{"formula": "W2Si3C5", "sg": "R3m, #160", "case": "+2% uniaxial deformation along [0001]", "xc": "DFT-PBEsol", "DOS near EF (about ±0.2 eV) [states/eV per atom]": 0.268, "E(ε) − E(0) [meV/atom]": 6.156, "uniaxial normal stress (compression negative) [GPa]": 8.735}
{"formula": "scheelite-type ZrGeO4", "case": "+1.2% (110) biaxial strain", "xc": "rigid-ion Morse (force field)", "E(ε) − E(0) [meV/atom]": 3.754, "average in-plane stress (σxx + σyy)/2 (tensile > 0) [GPa]": 4.689}